Simulation summary

Within r2SCAN+D3(BJ)-ATM+SOC, Si substituting for Sb (Si_Sb) in tetragonal Sb1 Y2 (#139) (1 out of 10) is found to have a density of states within about 0.4 eV of the Fermi level of 1.006 states/eV per atom.
Ta substituting for Mo (Ta_Mo) in alpha-MoB2 (1 out of 8) was studied in rSCAN, where its density of states within about 0.4 eV of the Fermi level equals 0.462 states/eV per atom.
A neutral Nb vacancy (V_Nb) (next to 12 Co, 1 Nb and 3 Ta) in trigonal Co8 Nb2 Ta1 W1 (#156) (36-atom host supercell) was studied in r2SCAN+rVV10, where its density of states within about 0.4 eV of the Fermi level equals 1.062 states/eV per atom, its spin polarisation near the Fermi level equals -25.06 %, its net spin moment of the cell equals 38.13 μB and its largest spin moment on one atom equals 1.710 μB.
monoclinic Al2 C2 Mn1 Mo3 (#8) was studied in BEEF-vdW, where its density of states within about 0.4 eV of the Fermi level equals 0.506 states/eV per atom, its spin polarisation near the Fermi level equals -17.82 % and its largest spin moment on one atom equals 2.077 μB.
Within DFT (PBEsol), MgCuSnS4 (Imma) is found to have a density of states within about 0.4 eV of the Fermi level of 0.630 states/eV per atom.
Within r2SCAN meta-GGA, Ti substituting for Hf in HfNiAl5 (P4/mmm) (1 in 4) is found to have a density of states within about 0.4 eV of the Fermi level of 0.372 states/eV per atom.
Within HSE06 hybrid DFT, rhombohedral Al3 Ir1 Mg2 (#166) is found to have a density of states within about 0.4 eV of the Fermi level of 0.303 states/eV per atom.
rhombohedral Ba2 Ga1 Ge1 Pt6 (#166) was studied in HSE06 hybrid DFT, where its density of states within about 0.4 eV of the Fermi level equals 0.326 states/eV per atom.
Within r2SCAN meta-GGA, a neutral Ge-on-Ca antisite in Ca3AuAl3Ge2 (P31m) (27-atom cell) is found to have a density of states within about 0.4 eV of the Fermi level of 0.180 states/eV per atom.
A neutral Mg vacancy (V_Mg) (9-fold site) in orthorhombic Mg8 Pd2 Sn3 (#65) (26-atom host supercell) was studied in DFT (PBEsol), where its density of states within about 0.4 eV of the Fermi level equals 0.363 states/eV per atom.
Hf substituting for Ti (Hf_Ti) (14-fold site) in tetragonal Al1 Ru5 Ti4 (#123) (doped with 12.5% hafnium) was studied in HSE12s, where its density of states within about 0.4 eV of the Fermi level equals 0.201 states/eV per atom.
orthorhombic Au1 Ga5 Ti6 (#71) was studied in DFT-LDA, where its density of states within about 0.4 eV of the Fermi level equals 0.863 states/eV per atom.